Within HSE06, the (110) surface plane of CaZnAs (C2/m, no. 12) (11.6 Å film) is found to have a calculated E$_{gap}$ of 0.53 eV.

Within HSE06, Rb$_{2}$CdO$_{2}$ (Pbcn, no. 60) is found to have a calculated E$_{gap}$ of 2.55 eV.

GeC$_{7}$ (Cm, no. 8) was studied in HSE06, where its calculated E$_{gap}$ equals 2.49 eV.

Within HSE06, Au$_{2}$Ag (Cmcm, no. 63) is found to have a calculated E$_{gap}$ of 0.00 eV.

Within HSE03+SOC, Mg$_{3}$Au$_{2}$In (P4/mmm, no. 123) is found to have a calculated E$_{gap}$ of 0.00 eV.

Y4Cu3AgSe8 (P3m1) was studied in PBEsol, where its calculated E$_{gap}$ equals 1.08 eV.

The (110) surface of ScRhCuAl (F-43m) (8.7 Å film) was studied in PBEsol, where its calculated E$_{gap}$ equals 0.00 eV.

Within HSE06, the (11$\bar{2}$0) surface plane of Sc$_{2}$Ir$_{3}$Zn (P$\bar{3}$m1, no. 164) (13.3 Å film) is found to have a calculated E$_{gap}$ of 0.00 eV.

Ni$_{5}$AlSeS (Cmcm, no. 63) was studied in HSE06, where its calculated E$_{gap}$ equals 0.00 eV.

Within HSE06, the (11$\bar{2}$0) surface plane of Mg$_{4}$Pt$_{2}$PdAg (R$\bar{3}$m, no. 166) (11.2 Å film) is found to have a calculated E$_{gap}$ of 0.00 eV.

BaZrP$_{2}$ (C2/m, no. 12) was studied in HSE06, where its calculated E$_{gap}$ equals 0.00 eV.

Within HSE06, Cs$_{2}$PdS$_{2}$ (Cmc2$_{1}$, no. 36) is found to have a calculated E$_{gap}$ of 2.22 eV.